Calculated properties

Formula, Case, Method, Remark, "Ga 2p3/2 BE (vs. E_vac of the adsorbate-free surface, one-point calibration to experiment) [eV]"
pristine (010) facet of β-phase Ga2O3, "surface Ga atom (bonded to 4 O; 0.7 Å below the adsorbate-free surface's top heavy atom) beside intact adsorbed MoF6, adsorbed at an areal density of 0.73/nm²", HSE06 ΔSCF on r2SCAN+rVV10 geometries, "its lab check passed, but had no case like this; the surface is metastable, as it has a lower form; partly dissociated, with a bond stretched by over 18%; its calibration, in a metal, may not carry over; at best metastable, as a reacted form is lower; a bond of the surface opens", 1123.72